Computed values

| crystal | space group | system | method | remark | result |
|---|---|---|---|---|---|
| LaCuGe₂ | Cmcm | r2SCAN structure, axes c < a < b | r²SCAN | - | specific Sharvin conductance, (001) plane 0.320 ×10¹⁵ S/m²; specific Sharvin conductance, (100) plane 0.342 ×10¹⁵ S/m²; specific Sharvin conductance, (010) plane 0.199 ×10¹⁵ S/m²; specific Sharvin conductance, (110) plane 0.339 ×10¹⁵ S/m²; specific Sharvin conductance, (101) plane 0.307 ×10¹⁵ S/m²; specific Sharvin conductance, (011) plane 0.317 ×10¹⁵ S/m² |
| La₇Pt₃ | P6₃mc | r2SCAN structure | HSE | - | specific Sharvin conductance, (0001) plane 0.250 ×10¹⁵ S/m²; specific Sharvin conductance, (101̄0) plane 0.198 ×10¹⁵ S/m²; specific Sharvin conductance, (112̄0) plane 0.200 ×10¹⁵ S/m²; specific Sharvin conductance, (101̄1) plane 0.234 ×10¹⁵ S/m² |
| WPt2 | Immm | r2SCAN structure, axes a < b < c | r²SCAN | - | specific Sharvin conductance, (111) plane 1.03 ×10¹⁵ S/m² |
| Pd₂B | Pnnm | r2SCAN structure, axes c < a < b | r²SCAN | - | specific Sharvin conductance, (111) plane 0.557 ×10¹⁵ S/m² |
| Y₂RhSi₃ | P6₃/mmc | r2SCAN structure | HSE | - | specific Sharvin conductance, (0001) plane 0.279 ×10¹⁵ S/m²; specific Sharvin conductance, (101̄0) plane 0.211 ×10¹⁵ S/m²; specific Sharvin conductance, (112̄0) plane 0.210 ×10¹⁵ S/m²; specific Sharvin conductance, (101̄1) plane 0.254 ×10¹⁵ S/m² |
| Chevrel-phase Mo₃S₄ | - | r2SCAN structure | LAK | - | specific Sharvin conductance, (0001) plane 0.211 ×10¹⁵ S/m²; specific Sharvin conductance, (101̄0) plane 0.189 ×10¹⁵ S/m²; specific Sharvin conductance, (112̄0) plane 0.191 ×10¹⁵ S/m²; specific Sharvin conductance, (101̄1) plane 0.198 ×10¹⁵ S/m² |
| L12 TiPt3 | Pm-3m | r2SCAN structure | r²SCAN + spin-orbit coupling | - | specific Sharvin conductance, (001) plane 0.179 ×10¹⁵ S/m²; specific Sharvin conductance, (110) plane 0.185 ×10¹⁵ S/m²; specific Sharvin conductance, (111) plane 0.183 ×10¹⁵ S/m² |
| Mo₂IrB₂ | Pnnm | r2SCAN structure, axes c < a < b | r²SCAN + spin-orbit coupling | - | specific Sharvin conductance, (001) plane 0.431 ×10¹⁵ S/m²; specific Sharvin conductance, (100) plane 0.341 ×10¹⁵ S/m²; specific Sharvin conductance, (010) plane 0.502 ×10¹⁵ S/m²; specific Sharvin conductance, (110) plane 0.430 ×10¹⁵ S/m²; specific Sharvin conductance, (101) plane 0.419 ×10¹⁵ S/m²; specific Sharvin conductance, (011) plane 0.445 ×10¹⁵ S/m² |
| ScRhSi | Pnma | r2SCAN structure, axes b < a < c | HSE | - | specific Sharvin conductance, (111) plane 0.249 ×10¹⁵ S/m² |
| NbS | P-6m2 | - | RPBE | not checked against measurements | specific Sharvin conductance, (0001) plane 1.08 ×10¹⁵ S/m²; specific Sharvin conductance, (101̄0) plane 0.821 ×10¹⁵ S/m²; specific Sharvin conductance, (112̄0) plane 0.825 ×10¹⁵ S/m²; specific Sharvin conductance, (101̄1) plane 0.949 ×10¹⁵ S/m²; average Sharvin conductance per unit area over all plane orientations 0.919 ×10¹⁵ S/m² |
| Ba₅Al₅Sn | P6̄m2 | r2SCAN structure | r²SCAN | - | specific Sharvin conductance, (0001) plane 0.125 ×10¹⁵ S/m²; specific Sharvin conductance, (101̄0) plane 0.152 ×10¹⁵ S/m²; specific Sharvin conductance, (112̄0) plane 0.159 ×10¹⁵ S/m²; specific Sharvin conductance, (101̄1) plane 0.161 ×10¹⁵ S/m² |
| Sr₅Sn₃ | I4/mcm | r2SCAN structure | LAK | the structure isn't fully relaxed; its Fermi surface is small, so slight doping could change this greatly | specific Sharvin conductance, (001) plane 0.0158 ×10¹⁵ S/m²; specific Sharvin conductance, (100) plane 0.0233 ×10¹⁵ S/m²; specific Sharvin conductance, (110) plane 0.0236 ×10¹⁵ S/m²; specific Sharvin conductance, (101) plane 0.0226 ×10¹⁵ S/m²; specific Sharvin conductance, (111) plane 0.0232 ×10¹⁵ S/m² |
| B20 cobalt monosilicide | P2₁3 | r2SCAN structure | r²SCAN | - | specific Sharvin conductance, (001) plane 0.0652 ×10¹⁵ S/m²; specific Sharvin conductance, (110) plane 0.0656 ×10¹⁵ S/m²; specific Sharvin conductance, (111) plane 0.0670 ×10¹⁵ S/m² |
| CaPdIn | Pnma | r2SCAN structure, axes b < a < c | r²SCAN | - | specific Sharvin conductance, (111) plane 0.513 ×10¹⁵ S/m² |
| Sc₂RuIn | P4/mmm | - | r²SCAN | not checked against measurements | specific Sharvin conductance, (001) plane 0.476 ×10¹⁵ S/m²; specific Sharvin conductance, (100) plane 0.307 ×10¹⁵ S/m²; specific Sharvin conductance, (110) plane 0.349 ×10¹⁵ S/m²; specific Sharvin conductance, (101) plane 0.382 ×10¹⁵ S/m²; specific Sharvin conductance, (111) plane 0.388 ×10¹⁵ S/m²; average Sharvin conductance per unit area over all plane orientations 0.415 ×10¹⁵ S/m² |
| CaCu5-type LaCu₅ | - | - | GGA-PBEsol | not checked against measurements | specific Sharvin conductance, (0001) plane 0.909 ×10¹⁵ S/m²; specific Sharvin conductance, (101̄0) plane 0.583 ×10¹⁵ S/m²; specific Sharvin conductance, (112̄0) plane 0.592 ×10¹⁵ S/m²; specific Sharvin conductance, (101̄1) plane 0.831 ×10¹⁵ S/m²; average Sharvin conductance per unit area over all plane orientations 0.735 ×10¹⁵ S/m² |
| SrNi₂Ge | P6₃/mmc | - | LAK | not checked against measurements | specific Sharvin conductance, (0001) plane 0.192 ×10¹⁵ S/m²; specific Sharvin conductance, (101̄0) plane 0.864 ×10¹⁵ S/m²; specific Sharvin conductance, (112̄0) plane 0.856 ×10¹⁵ S/m²; specific Sharvin conductance, (101̄1) plane 0.821 ×10¹⁵ S/m²; average Sharvin conductance per unit area over all plane orientations 0.689 ×10¹⁵ S/m² |
| LiYGa4 | P-6m2 | r2SCAN structure | HSE | - | specific Sharvin conductance, (0001) plane 0.0662 ×10¹⁵ S/m²; specific Sharvin conductance, (101̄0) plane 0.0834 ×10¹⁵ S/m²; specific Sharvin conductance, (112̄0) plane 0.0841 ×10¹⁵ S/m²; specific Sharvin conductance, (101̄1) plane 0.0818 ×10¹⁵ S/m² |
| LiPdIn₂ | Fm3̄m | - | LAK | not checked against measurements | specific Sharvin conductance, (001) plane 0.579 ×10¹⁵ S/m²; specific Sharvin conductance, (110) plane 0.590 ×10¹⁵ S/m²; specific Sharvin conductance, (111) plane 0.620 ×10¹⁵ S/m²; average Sharvin conductance per unit area over all plane orientations 0.599 ×10¹⁵ S/m² |
| SrPb₃ | Pm3̄m | r2SCAN structure | GGA-PBEsol | the lattice has imaginary phonons at 295 K in one or more functionals | specific Sharvin conductance, (001) plane 0.305 ×10¹⁵ S/m²; specific Sharvin conductance, (110) plane 0.314 ×10¹⁵ S/m²; specific Sharvin conductance, (111) plane 0.309 ×10¹⁵ S/m² |
| ZrRhGa | P-62m | r2SCAN structure | r²SCAN + spin-orbit coupling | - | specific Sharvin conductance, (0001) plane 0.557 ×10¹⁵ S/m²; specific Sharvin conductance, (101̄0) plane 0.305 ×10¹⁵ S/m²; specific Sharvin conductance, (112̄0) plane 0.307 ×10¹⁵ S/m²; specific Sharvin conductance, (101̄1) plane 0.520 ×10¹⁵ S/m² |
| YNiSi | Pnma | r2SCAN structure, axes b < a < c | r²SCAN + spin-orbit coupling | - | specific Sharvin conductance, (001) plane 0.370 ×10¹⁵ S/m²; specific Sharvin conductance, (100) plane 0.362 ×10¹⁵ S/m²; specific Sharvin conductance, (010) plane 0.631 ×10¹⁵ S/m²; specific Sharvin conductance, (110) plane 0.569 ×10¹⁵ S/m²; specific Sharvin conductance, (101) plane 0.370 ×10¹⁵ S/m²; specific Sharvin conductance, (011) plane 0.589 ×10¹⁵ S/m² |
| Ba₃Al₂Ge₂ | Immm | r2SCAN structure, axes a < b < c | GGA-PBEsol | - | specific Sharvin conductance, (001) plane 0.0522 ×10¹⁵ S/m²; specific Sharvin conductance, (100) plane 0.268 ×10¹⁵ S/m²; specific Sharvin conductance, (010) plane 0.157 ×10¹⁵ S/m²; specific Sharvin conductance, (110) plane 0.241 ×10¹⁵ S/m²; specific Sharvin conductance, (101) plane 0.262 ×10¹⁵ S/m²; specific Sharvin conductance, (011) plane 0.153 ×10¹⁵ S/m² |
| LuNiAl₄ | Cmcm | r2SCAN structure, axes a < c < b | GGA-PBEsol | - | specific Sharvin conductance, (111) plane 0.536 ×10¹⁵ S/m² |
| hcp lead | P6₃/mmc | - | LAK | not checked against measurements; the lattice has imaginary phonons at 295 K in one or more functionals | specific Sharvin conductance, (0001) plane 0.890 ×10¹⁵ S/m²; specific Sharvin conductance, (101̄0) plane 0.823 ×10¹⁵ S/m²; specific Sharvin conductance, (112̄0) plane 0.797 ×10¹⁵ S/m²; specific Sharvin conductance, (101̄1) plane 0.874 ×10¹⁵ S/m²; average Sharvin conductance per unit area over all plane orientations 0.866 ×10¹⁵ S/m² |
| CuAu-type NbIr | - | - | TASK | not checked against measurements; the lattice has imaginary phonons at 295 K in one or more functionals | specific Sharvin conductance, (001) plane 1.12 ×10¹⁵ S/m²; specific Sharvin conductance, (100) plane 1.19 ×10¹⁵ S/m²; specific Sharvin conductance, (110) plane 1.32 ×10¹⁵ S/m²; specific Sharvin conductance, (101) plane 1.28 ×10¹⁵ S/m²; specific Sharvin conductance, (111) plane 1.33 ×10¹⁵ S/m²; average Sharvin conductance per unit area over all plane orientations 1.27 ×10¹⁵ S/m² |
| K₃Au₅In | Imma | r2SCAN structure, axes a < c < b | GGA-PBEsol | - | specific Sharvin conductance, (111) plane 0.218 ×10¹⁵ S/m² |
| Hf₃Ni₄Ge₄ | Immm | r2SCAN structure, axes a < b < c | LAK | - | specific Sharvin conductance, (001) plane 0.130 ×10¹⁵ S/m²; specific Sharvin conductance, (100) plane 0.227 ×10¹⁵ S/m²; specific Sharvin conductance, (010) plane 0.176 ×10¹⁵ S/m²; specific Sharvin conductance, (110) plane 0.219 ×10¹⁵ S/m²; specific Sharvin conductance, (101) plane 0.225 ×10¹⁵ S/m²; specific Sharvin conductance, (011) plane 0.180 ×10¹⁵ S/m² |
| Os₂B₃ | P6₃/mmc | r2SCAN structure | HSE | - | specific Sharvin conductance, (0001) plane 0.287 ×10¹⁵ S/m²; specific Sharvin conductance, (101̄0) plane 0.472 ×10¹⁵ S/m²; specific Sharvin conductance, (112̄0) plane 0.510 ×10¹⁵ S/m²; specific Sharvin conductance, (101̄1) plane 0.476 ×10¹⁵ S/m² |
| A15 Mo3Si | Pm-3n | - | HSE | not checked against measurements | specific Sharvin conductance, (001) plane 0.808 ×10¹⁵ S/m²; specific Sharvin conductance, (110) plane 0.765 ×10¹⁵ S/m²; specific Sharvin conductance, (111) plane 0.764 ×10¹⁵ S/m²; average Sharvin conductance per unit area over all plane orientations 0.779 ×10¹⁵ S/m² |
| HfGeTe | P4/nmm | r2SCAN structure | r²SCAN | - | specific Sharvin conductance, (001) plane 0.0605 ×10¹⁵ S/m²; specific Sharvin conductance, (100) plane 0.319 ×10¹⁵ S/m²; specific Sharvin conductance, (110) plane 0.295 ×10¹⁵ S/m²; specific Sharvin conductance, (101) plane 0.301 ×10¹⁵ S/m²; specific Sharvin conductance, (111) plane 0.286 ×10¹⁵ S/m² |
| damiaoite (PtIn₂) | - | r2SCAN structure | HSE | - | specific Sharvin conductance, (001) plane 0.805 ×10¹⁵ S/m²; specific Sharvin conductance, (110) plane 0.771 ×10¹⁵ S/m²; specific Sharvin conductance, (111) plane 0.812 ×10¹⁵ S/m² |